{"formula": "hydroxylated monoclinic HfO2(-111), with 2.3 terminal OH and 2.3 bridging OH per nm²", "case": "band of the bend of OH bonded to two Hf (the lower in wavenumber of 2 such; one mode per cell) at the reacting site before the step O-H* + InMe3 → O-InMe2* + CH4, 1.3 nm² cell", "xc": "rev-vdW-DF2", "remark": "such values missed their lab check in r2SCAN+rVV10", "ν̃_harm [cm^-1]": 947}
{"formula": "amorphous InGaZnO4 with 6.9 OH per nm²", "case": "band of the twist of SiH2 bonded to two O (mixed with the bend of OH bonded to two Zn; one mode per cell) at the reacting site after the step O-H* + O-SiH2(NEt2)* → (O)2SiH2* + HNEt2 (earlier: SiH2(NEt2)2 binds at O-H and loses NEt2 as HNEt2), 1.2 nm² cell", "xc": "GGA-PBEsol", "remark": "such values missed their lab check in r2SCAN+rVV10; one small patch, and a learned potential made the glass; the product may have lower forms", "ν̃_harm [cm^-1]": 699}
{"formula": "α-cristobalite SiO2(101) with 4.9 single silanols per nm²", "case": "band of the O-H stretch of OH bonded to Si (2 modes per cell) at the reacting site after the step O-HfBr3* + H2O → O-HfBr2(OH)* + HBr (earlier: HfBr4 binds at O-H and loses Br as HBr), 1.6 nm² cell", "xc": "r2SCAN+rVV10", "remark": "such values missed their lab check in r2SCAN+rVV10; the product may have lower forms", "intensity-weighted mean harmonic frequency [cm^-1]": 3794, "anharmonic wavenumber estimated from a Morse potential [cm^-1]": 3606, "harmonic frequency ω of the deuterated analog (D for H) [cm^-1]": 2763}
{"formula": "bare Mo(110)", "case": "band of the Si-C stretch of CH3 bonded to Si (one mode per cell) at the reacting site before the step F* + SiMe3* → SiMe3F (earlier: SiMe3F dissociates at its bond to F), 1.1 nm² cell", "xc": "rev-vdW-DF2", "remark": "such values missed their lab check in r2SCAN+rVV10", "ν̃_harm [cm^-1]": 644}
{"formula": "clean alpha-Al₂O₃ (0001)", "case": "band of the Al-F stretch of F bonded to Al (one mode per cell) at the reacting site after the step MoF6 → MoF5* + F*, A_cell = 1.4 nm²", "xc": "rev-vdW-DF2", "remark": "such values missed their lab check in r2SCAN+rVV10; the product may have lower forms", "ν̃_harm [cm^-1]": 793}
{"formula": "bare (0001)-oriented Ru", "case": "band of the antisymmetric W-C stretch of C bonded to O and W (one mode per cell) at the reacting site before the step W(CO)5* → W(CO)4* + CO* (earlier: W(CO)6 dissociates at its bond to CO), A_cell = 1.0 nm²", "xc": "GGA-PBEsol", "remark": "such values missed their lab check in r2SCAN+rVV10", "ν̃_harm [cm^-1]": 420}
{"formula": "wurtzite GaN", "sg": "P63mc", "case": "P on N's site next to interstitial F, charge +3, C1 symmetry, local vibrational mode: the highest of 5, mainly a stretch of N-P", "xc": "PBEsol at r2SCAN's lattice", "remark": "the structure may be metastable in r2SCAN", "ν_harm [cm^-1]": 819}
{"formula": "Si(100)-(2×1)-H phase with all dimers doubly occupied as H–Si–Si–H", "case": "band of the rock of CH3 bonded to O (mixed with the O-C stretch of CH3 bonded to O; 2 modes per cell) at the reacting site after the step Si-H* + Hf(MeCp)2Me(OMe) → Si-Hf(MeCp)2(OMe)* + CH4, A_cell = 1.2 nm²", "xc": "rev-vdW-DF2", "remark": "the product may have lower forms", "intensity-weighted mean harmonic frequency [cm^-1]": 1145}
{"formula": "bixbyite yttrium oxide", "case": "Oᵢ center, charge +2, C1 symmetry, local vibrational mode: the highest of 2", "xc": "RPBE at r2SCAN's lattice", "remark": "its lab check passed, but had no case like this", "ν_harm [cm^-1]": 816}
{"formula": "β-Si₃N₄(0001) with 6.0 NH₂/nm² and 6.0 NH/nm²", "case": "band of the Si-N stretch of NH2 bonded to Si (one mode per cell) at the reacting site after the step N-H* + SiMe3Cl → N-SiMe2Cl* + CH4, A_cell = 1.5 nm²", "xc": "GGA-PBEsol", "remark": "such values missed their lab check in r2SCAN+rVV10; the product may have lower forms", "ν̃_harm [cm^-1]": 838}
{"formula": "B4 zinc oxide", "case": "Ga_Zn–Na_Zn, charge 0, C1 symmetry, local vibrational mode: the 3rd highest of 3 found about its light atoms, mostly of atoms other than the defect's Na", "xc": "r²SCAN", "remark": "its lab check passed, but had no case like this; the defect has a further local mode, which wasn't calculated; may lie within the host's longitudinal optical band", "ν_harm [cm^-1]": 596}
{"formula": "AlN(101̄0) surface with each top-layer Al capped by one NH₂ and each top-layer N by one H", "case": "band of the Al-N stretch of NH2 bonded to Al (mixed with the motion of the slab's own bonds; rock of NH2 bonded to Al; 5 modes per cell) at the reacting site after the step N-H* + HfCl4 → N-HfCl3* + HCl, A_cell = 0.9 nm²", "xc": "r2SCAN+rVV10", "remark": "noisy force constants; the product may have lower forms", "intensity-weighted mean harmonic frequency [cm^-1]": 749, "harmonic frequency ω of the deuterated analog (D for H) [cm^-1]": 695}
{"formula": "β-gallium oxide", "sg": "C2/m", "case": "Be_Ga–Fe_Ga, charge +1, at a 4-fold site of Ga and a 6-fold site of Ga, C1 symmetry, local vibrational mode: the highest of 2", "xc": "r²SCAN", "remark": "its lab check passed, but had no case like this", "ν_harm [cm^-1]": 913}
{"formula": "ordered Hf₀.₅Zr₀.₅O₂", "sg": "Pc", "case": "Ga_Hf–Si_Hf, polar orthorhombic phase, Hf and Zr in alternate (001) planes, charge -1, C1 symmetry, local vibrational mode: the 3rd highest of 3", "xc": "PBEsol at r2SCAN's lattice", "remark": "its lab check passed, but had no case like this", "ν_harm [cm^-1]": 809}
{"formula": "hydroxylated (001)-oriented monoclinic ZrO₂ surface with 7.5 × 10¹⁴ bridging OH/cm²", "case": "band of the bend of OH bonded to two Zr (the 2nd highest in wavenumber of 4 such; one mode per cell) at the reacting site before the step O-H* + SiMe3(NMe2) → O-SiMe3* + HNMe2, A_cell = 1.1 nm²", "xc": "r2SCAN+rVV10", "remark": "such values missed their lab check in r2SCAN+rVV10", "ν̃_harm [cm^-1]": 694, "harmonic frequency ω of the deuterated analog (D for H) [cm^-1]": 532}
{"formula": "zinc-blende indium phosphide", "case": "C_P–Se_P, charge 0, Cs symmetry, local vibrational mode: the 3rd highest of 3, mainly a stretch of In-C", "xc": "RPBE at r2SCAN's lattice", "harmonic wavenumber for a supercell of 64 lattice sites with single-k-point sampling [cm^-1]": 505}
{"formula": "zinc-blende Si₀.₅Ge₀.₅", "sg": "F4̄3m", "case": "B_Ge–P_Ge, an ordered alloy, charge 0, Cs symmetry, local vibrational mode: the highest of 10", "xc": "HSE06 at r2SCAN's lattice", "harmonic wavenumber for a supercell of 64 lattice sites with single-k-point sampling [cm^-1]": 633}
{"formula": "bare (111)-oriented Cu", "case": "band of the antisymmetric Ru-C stretch of CH bonded to two C and Ru (2 modes per cell) at the reacting site after the step RuCp2 → Ru(C5H5)* + C5H5*, A_cell = 0.9 nm²", "xc": "GGA-PBEsol", "remark": "such values missed their lab check in r2SCAN+rVV10; the product may have lower forms", "intensity-weighted mean harmonic frequency [cm^-1]": 397}